Calculated properties

Calculations on electron transport in triclinic Al2Fe3Si3 (P-1, No. 2) with r2SCAN+SOC (remark: The undoped crystal's own electrons and holes change the coefficient by 10 μV/K or more up to 10¹⁸ per cm³ at 300 K, up to 10²⁰ at 600 K and up to 10²¹ at 900 K, and the second set's often at heavier doping and lower temperature too. Those values, of which some even have their sign reversed, hang on the gap, and on giving electrons and holes the same relaxation time. HSE06 gives these bands a gap of 1.00 eV) yield a Seebeck coefficient at 900 K (doping 1e+18 per cm³) of 190 μV/K, a Seebeck coefficient at 900 K (doping 1e+19 per cm³) of 179 μV/K, a Seebeck coefficient at 900 K (doping 1e+20 per cm³) of 18 μV/K and a Seebeck coefficient at 900 K (doping 1e+21 per cm³) of -246 μV/K.

Calculations on free holes in monoclinic potassium hexachlorostannate with r2SCAN+SOC yield a Seebeck coefficient at 900 K (doping 1e+18 per cm³) of 839 μV/K, a Seebeck coefficient at 900 K (doping 1e+19 per cm³) of 641 μV/K, a Seebeck coefficient at 900 K (doping 1e+20 per cm³) of 443 μV/K and a Seebeck coefficient at 900 K (doping 1e+21 per cm³) of 246 μV/K.